{"formula": "C20H14MnO10", "sg": "P-1", "xc": "r2SCAN+rVV10", "bulk elastic modulus [GPa]": 21}
{"formula": "VWCr", "sg": "I4mm", "xc": "r2SCAN meta-GGA", "bulk elastic modulus [GPa]": 264}